First-principles data

With r²SCAN, we obtain for LiMgCd3P3 (Cm) a mh* along the heaviest direction of 4.36 m0, a separation ΔE between the top valence band and the next lower band at the hole band edge of 0.19 eV, a smallest vertical gap to the next band up among states near the conduction band edge of 1.23 eV, a minimum VB1–VB2 splitting over states near the VBM of 0.14 eV and a max(⟨me*⟩, ⟨mh*⟩) of 0.34 m0.
Calculations on rhombohedral CrNaSe2 (R-3m) with r²SCAN yield a mh* along the heaviest direction of 7.14 m0, a separation ΔE between the top valence band and the next lower band at the hole band edge of 0.00 eV, a smallest vertical gap to the next band up among states near the conduction band edge of 0.83 eV and a minimum VB1–VB2 splitting over states near the VBM of 0.00 eV.
Calculations on trigonal Au3RbS2 (P-3m1) with r²SCAN+rVV10 yield a mh* along the heaviest direction of 1.17 m0, a separation ΔE between the top valence band and the next lower band at the hole band edge of 0.00 eV, a smallest vertical gap to the next band up among states near the conduction band edge of 0.93 eV and a minimum VB1–VB2 splitting over states near the VBM of 0.00 eV.
With r²SCAN, we obtain for triclinic HgAg3AsO4 (P1) a mh* along the heaviest direction of 4.19 m0, a separation ΔE between the top valence band and the next lower band at the hole band edge of 0.71 eV, a smallest vertical gap to the next band up among states near the conduction band edge of 3.09 eV, a minimum VB1–VB2 splitting over states near the VBM of 0.59 eV, a magnitude of the exchange splitting of the conduction band edge of 0.00 eV and an energy separation between the VBM and the opposite-spin valence band edge of 0.00 eV.
With r²SCAN, we obtain for rhombohedral SnMgAc2O6 (R-3) a mh* along the heaviest direction of 2.47 m0, a separation ΔE between the top valence band and the next lower band at the hole band edge of 0.27 eV, a smallest vertical gap to the next band up among states near the conduction band edge of 0.73 eV, a minimum VB1–VB2 splitting over states near the VBM of 0.08 eV, a magnitude of the exchange splitting of the conduction band edge of 0.00 eV and an energy separation between the VBM and the opposite-spin valence band edge of 0.00 eV.
With r²SCAN+rVV10, we obtain for Tl3AsSe3 (R3m) a mh* along the heaviest direction of 1.23 m0, a separation ΔE between the top valence band and the next lower band at the hole band edge of 0.00 eV, a smallest vertical gap to the next band up among states near the conduction band edge of 0.95 eV and a minimum VB1–VB2 splitting over states near the VBM of 0.00 eV.
Calculations on Ba2Cd2As3 (C2/m) with r²SCAN+rVV10 yield a mh* along the heaviest direction of 6.42 m0, a separation ΔE between the top valence band and the next lower band at the hole band edge of 0.58 eV, a smallest vertical gap to the next band up among states near the conduction band edge of 0.42 eV, a minimum VB1–VB2 splitting over states near the VBM of 0.39 eV, a max(⟨me*⟩, ⟨mh*⟩) of 0.42 m0 and an e–h directional contrast of 4.2.
With r²SCAN, we obtain for monoclinic CrTlGeS4 (P2/m) a mh* along the heaviest direction of 2.12 m0, a separation ΔE between the top valence band and the next lower band at the hole band edge of 0.18 eV, a smallest vertical gap to the next band up among states near the conduction band edge of 0.85 eV and a minimum VB1–VB2 splitting over states near the VBM of 0.08 eV.